First-principles data

crystal & space group & system & lab value & functional & result \\
\hline
Y$_{2}$Co$_{2}$IrB$_{6}$ & Cmmm, orthorhombic & - & - & DFT (r2SCAN) & theoretical density 7.72 g cm⁻³; energy relative to the most stable decomposition products 28 meV/atom; E$_{coh}$ per atom 6.24 eV/atom; electronic density of states at the Fermi level N(E$_{F}$) 0.38 per eV per atom \\
Sr(IO$_{3}$)$_{2}$ & P2$_{1}$, monoclinic & - & Sr(IO3)2 (P-1): density = 5.045 g/cm³ (288 K) & DFT-PBE & theoretical density 3.84 g cm⁻³; energy relative to the most stable decomposition products 24 meV/atom; E$_{coh}$ per atom 3.57 eV/atom \\
PaSnSb & P4/nmm, tetragonal & - & - & r²SCAN+rVV10 & theoretical density 9.75 g cm⁻³; energy relative to the most stable decomposition products -30 meV/atom; E$_{coh}$ per atom 4.92 eV/atom; electronic density of states at the Fermi level N(E$_{F}$) 0.65 per eV per atom \\
LiMnGe2O6 & Cmce & - & - & r²SCAN+U+rVV10 & theoretical density 4.48 g cm⁻³ \\
TlI & Cmcm & - & density = 7.1 g/cm³ (yellow rhombic), cohesive energy = 2.1 eV per atom & r²SCAN+rVV10 & theoretical density 7.20 g cm⁻³; energy relative to the most stable decomposition products -172 meV/atom; E$_{coh}$ per atom 2.63 eV/atom \\
KFeF$_{4}$ & Pmm2, orthorhombic & - & - & DFT-PBE & theoretical density 2.94 g cm⁻³; energy relative to the most stable decomposition products 68 meV/atom; E$_{coh}$ per atom 4.14 eV/atom; electronic density of states at the Fermi level N(E$_{F}$) 0.45 per eV per atom \\
Ba$_{2}$Mg$_{3}$Si$_{2}$N$_{6}$ & C2/m, monoclinic & no spin & - & DFT (r2SCAN) & theoretical density 4.31 g cm⁻³; E$_{coh}$ per atom 4.74 eV/atom \\
AgGaI$_{4}$ & P$\bar{4}$2c, tetragonal & - & - & r²SCAN+rVV10 & theoretical density 5.00 g cm⁻³; energy relative to the most stable decomposition products 13 meV/atom; E$_{coh}$ per atom 2.47 eV/atom \\
BaThF$_{6}$ & C2, monoclinic & - & BaThF6 (phase not stated): density = 6.7 g/cm³ & DFT (r2SCAN) & theoretical density 6.73 g cm⁻³; energy relative to the most stable decomposition products -30 meV/atom; E$_{coh}$ per atom 6.04 eV/atom \\
Sc2PtC & P63/mmc & - & - & DFT (r2SCAN) & theoretical density 7.76 g cm⁻³; energy relative to the most stable decomposition products 127 meV/atom; E$_{coh}$ per atom 6.16 eV/atom \\
Ti$_{4}$AlAs & I422, tetragonal & - & - & DFT (r2SCAN) & theoretical density 4.99 g cm⁻³; energy relative to the most stable decomposition products 59 meV/atom; E$_{coh}$ per atom 4.78 eV/atom; electronic density of states at the Fermi level N(E$_{F}$) 0.43 per eV per atom \\
CuNi$_{4}$O$_{5}$ & C2/m, monoclinic & - & - & r²SCAN+rVV10 & theoretical density 6.94 g cm⁻³; energy relative to the most stable decomposition products 22 meV/atom; E$_{coh}$ per atom 4.91 eV/atom \\
Li4TiO4 & Cmcm & - & - & DFT-PBE & theoretical density 2.53 g cm⁻³; energy relative to the most stable decomposition products -23 meV/atom; E$_{coh}$ per atom 5.10 eV/atom \\
CsNa$_{2}$Lu$_{3}$F$_{12}$ & P3, trigonal & - & - & DFT-PBE & theoretical density 6.39 g cm⁻³; energy relative to the most stable decomposition products 108 meV/atom; E$_{coh}$ per atom 5.14 eV/atom \\
SmZnBi$_{3}$ & Pm$\bar{3}$m, cubic & - & - & r²SCAN+rVV10 & theoretical density 9.19 g cm⁻³; energy relative to the most stable decomposition products 584 meV/atom; electronic density of states at the Fermi level N(E$_{F}$) 0.78 per eV per atom \\
kesterite Ag$_{2}$ZnSnTe$_{4}$ & - & - & - & r²SCAN+rVV10 & theoretical density 5.98 g cm⁻³; energy relative to the most stable decomposition products 18 meV/atom; E$_{coh}$ per atom 2.92 eV/atom \\
ordered Cs$_{0.5}$K$_{0.5}$FeO$_{2}$ & C222$_{1}$, orthorhombic & - & - & DFT (r2SCAN) & theoretical density 4.13 g cm⁻³; energy relative to the most stable decomposition products 9 meV/atom; E$_{coh}$ per atom 4.55 eV/atom \\
RhSn$_{2}$ & Cmce, orthorhombic & - & RhSn2 (CoGe2 type): density = 9.39 g/cm³ (low-temperature form) & DFT (r2SCAN) & theoretical density 9.19 g cm⁻³; energy relative to the most stable decomposition products -34 meV/atom; E$_{coh}$ per atom 4.39 eV/atom; electronic density of states at the Fermi level N(E$_{F}$) 0.29 per eV per atom \\
Rb$_{3}$Au$_{2}$Br & Cmmm, orthorhombic & - & - & DFT (r2SCAN) & theoretical density 5.17 g cm⁻³; energy relative to the most stable decomposition products 24 meV/atom; E$_{coh}$ per atom 2.59 eV/atom \\
NaBiO$_{2}$ & P$\bar{3}$m1, trigonal & - & - & DFT (r2SCAN) & theoretical density 6.05 g cm⁻³; energy relative to the most stable decomposition products 150 meV/atom; E$_{coh}$ per atom 3.59 eV/atom \\
NaBa$_{2}$GdS$_{4}$ & Fmm2, orthorhombic & - & - & DFT (r2SCAN) & theoretical density 4.15 g cm⁻³; energy relative to the most stable decomposition products 101 meV/atom; E$_{coh}$ per atom 4.79 eV/atom \\
As$_{4}$Te$_{3}$ & R$\bar{3}$m, rhombohedral & - & - & r²SCAN+rVV10 & theoretical density 6.33 g cm⁻³; E$_{coh}$ per atom 2.71 eV/atom; electronic density of states at the Fermi level N(E$_{F}$) 0.09 per eV per atom \\
TlZn$_{4}$AsSe$_{4}$ & Imm2, orthorhombic & - & - & r²SCAN+rVV10 & theoretical density 5.94 g cm⁻³; energy relative to the most stable decomposition products 69 meV/atom; E$_{coh}$ per atom 2.90 eV/atom \\
Na$_{3}$TiF$_{6}$ & P2$_{1}$/c, monoclinic & - & - & r²SCAN+U & theoretical density 3.04 g cm⁻³; energy relative to the most stable decomposition products -18 meV/atom \\
orthorhombic SrSnO$_{3}$ & Pnma, orthorhombic & - & density = 6.434 g/cm³ (perovskite, from unit-cell volume) & DFT (r2SCAN) & theoretical density 6.37 g cm⁻³; energy relative to the most stable decomposition products -39 meV/atom; E$_{coh}$ per atom 5.20 eV/atom \\
BC$_{2}$N & R3m, rhombohedral & - & - & DFT (r2SCAN) & theoretical density 3.48 g cm⁻³; E$_{coh}$ per atom 6.96 eV/atom \\
Cu$_{3}$ScSe$_{3}$ & P$\bar{3}$1m, trigonal & - & Cu3ScSe3 (trigonal, P-3): density = 6.5 g/cm³ (X-ray) & DFT (r2SCAN) & theoretical density 6.09 g cm⁻³; energy relative to the most stable decomposition products 27 meV/atom; E$_{coh}$ per atom 4.11 eV/atom \\
TlAgS & Pnma, orthorhombic & - & - & optB86b-vdW & theoretical density 8.49 g cm⁻³; energy relative to the most stable decomposition products 9 meV/atom \\
anti-rutile Ti$_{2}$N & - & - & density = 4.913 g/cm³ (X-ray density) & DFT-PBE & theoretical density 4.90 g cm⁻³; energy relative to the most stable decomposition products -87 meV/atom; E$_{coh}$ per atom 6.60 eV/atom; electronic density of states at the Fermi level N(E$_{F}$) 0.49 per eV per atom \\
Eu2SiS4 & P21 & - & Eu2SiS4 (monoclinic, P21/m): density = 4.561 g/cm³ (single crystal, calculated from X-ray cell) & DFT (r2SCAN) & theoretical density 4.58 g cm⁻³; energy relative to the most stable decomposition products -46 meV/atom; E$_{coh}$ per atom 4.75 eV/atom \\
TiOSe & P4/nmm, tetragonal & - & - & r²SCAN+rVV10 & theoretical density 5.23 g cm⁻³; energy relative to the most stable decomposition products 141 meV/atom; E$_{coh}$ per atom 5.69 eV/atom \\
Co$_{2}$P & Fm$\bar{3}$m, cubic & - & Co2P (Pnma): density = 7.546 g/cm³ (x-ray) & r²SCAN+rVV10 & theoretical density 7.48 g cm⁻³; energy relative to the most stable decomposition products -85 meV/atom; E$_{coh}$ per atom 4.97 eV/atom; electronic density of states at the Fermi level N(E$_{F}$) 0.44 per eV per atom \\